Simulation summary

Within LDA, the strontium calcium oxide SrCaO₂ (P4/mmm) is found to have a wavenumber of the lowest-lying optical phonon at the Brillouin zone centre (negative if imaginary) of 148.7 cm^-1.

the Zr-Ag-Ga compound Zr₆AgGa (Pm3̄) was studied in SevenNet-l3i5 (machine-learned potential), where its wavenumber of the lowest-lying optical phonon at the Brillouin zone centre (negative if imaginary) equals 75.64 cm^-1.

the cesium rubidium sulfide Cs₃RbS₂ (P4̄m2) was studied in optPBE-vdW, where its wavenumber of the lowest-lying optical phonon at the Brillouin zone centre (negative if imaginary) equals 38.71 cm^-1.

NiCoGe₂Si₂ (R3̄m) was studied in PBEsol, where its wavenumber of the lowest-lying optical phonon at the Brillouin zone centre (negative if imaginary) equals 90.44 cm^-1.

Be2PN3 (Cmc21) (at 10 GPa) was studied in PBEsol, where its wavenumber of the lowest-lying optical phonon at the Brillouin zone centre (negative if imaginary) equals 315.7 cm^-1, its ⟨ε∞⟩ equals 4.658 and its n∞ (orientational average) equals 2.158.

the hafnium gallium carbide Hf₅Ga₂C₃ (R3̄m) (at 8 GPa) was studied in r2SCAN, where its wavenumber of the lowest-lying optical phonon at the Brillouin zone centre (negative if imaginary) equals 52.97 cm^-1.

Within HSE06, the Mo-Ni compound MoNi (Pmma) (constrained to the MoIr lattice) is found to have a wavenumber of the lowest-lying optical phonon at the Brillouin zone centre (negative if imaginary) of 22.49 cm^-1.

the Ta-Nb-Mo compound TaNbMo₆ (P4/mmm) was studied in HISS, where its wavenumber of the lowest-lying optical phonon at the Brillouin zone centre (negative if imaginary) equals 135.2 cm^-1.

Within MACE-MPA-0 (machine-learned potential), RuS₂ (ruthenium disulfide) (P4₂/mnm) is found to have a wavenumber of the lowest-lying optical phonon at the Brillouin zone centre (negative if imaginary) of 58.85 cm^-1.

Al₂InNAs₂ (Imm2) was studied in PBEsol, where its wavenumber of the lowest-lying optical phonon at the Brillouin zone centre (negative if imaginary) equals 92.71 cm^-1.

Al₂PNbO₈ (Cmmm) was studied in PBEsol, where its wavenumber of the lowest-lying optical phonon at the Brillouin zone centre (negative if imaginary) equals -197.8 cm^-1.

Zr2CuAl2 (P4/mbm) was studied in EAM (force field), where its wavenumber of the lowest-lying optical phonon at the Brillouin zone centre (negative if imaginary) equals -27.51 cm^-1.

Within SevenNet-l3i5 (machine-learned potential), the Sc-Pd-Hg compound Sc₄PdHg (P4/mmm) is found to have a wavenumber of the lowest-lying optical phonon at the Brillouin zone centre (negative if imaginary) of 47.90 cm^-1.

hexagonal Sb2Te (P-3m1) was studied in BEEF-vdW, where its wavenumber of the lowest-lying optical phonon at the Brillouin zone centre (negative if imaginary) equals 20.91 cm^-1.

Within SevenNet-l3i5 (machine-learned potential), the zirconium niobium vanadium nitride ZrNbVN₃ (P3̄m1) is found to have a wavenumber of the lowest-lying optical phonon at the Brillouin zone centre (negative if imaginary) of 67.96 cm^-1.

CsZn4BiAs2 (P4/mmm) (+1% uniaxial strain along [001]) was studied in PBEsol, where its wavenumber of the lowest-lying optical phonon at the Brillouin zone centre (negative if imaginary) equals -35.60 cm^-1.

Within LDA, Cs2SeF2Cl4 (I4/mmm) is found to have a wavenumber of the lowest-lying optical phonon at the Brillouin zone centre (negative if imaginary) of -37.98 cm^-1.

PbSnZn₂Mg₂O₈ (C2/m) (constrained to the Mg₂Zn₂SnGeO₈ lattice) was studied in PBEsol, where its wavenumber of the lowest-lying optical phonon at the Brillouin zone centre (negative if imaginary) equals 73.03 cm^-1.

Within HSE06, Rb4HCl2Br (P2/m) (-0.5% uniaxial strain along [100]) is found to have a wavenumber of the lowest-lying optical phonon at the Brillouin zone centre (negative if imaginary) of 36.05 cm^-1.

Sc₆P₃TeSe₂ (C2/m) was studied in r2SCAN, where its wavenumber of the lowest-lying optical phonon at the Brillouin zone centre (negative if imaginary) equals 109.9 cm^-1.

W8SiGe3 (P422) was studied in r2SCAN, where its wavenumber of the lowest-lying optical phonon at the Brillouin zone centre (negative if imaginary) equals 85.12 cm^-1.

MoSbBi (I4/mmm) (at 1 GPa) was studied in r2SCAN+D3(BJ), where its wavenumber of the lowest-lying optical phonon at the Brillouin zone centre (negative if imaginary) equals 15.30 cm^-1.

Within PBEsol, the zinc titanium tin oxide Zn₂TiSnO₆ (R3) is found to have a wavenumber of the lowest-lying optical phonon at the Brillouin zone centre (negative if imaginary) of 117.1 cm^-1.

Within r2SCAN+D3(BJ), Nb2ZrTiS4Se4 (C2/m) is found to have a wavenumber of the lowest-lying optical phonon at the Brillouin zone centre (negative if imaginary) of 80.46 cm^-1.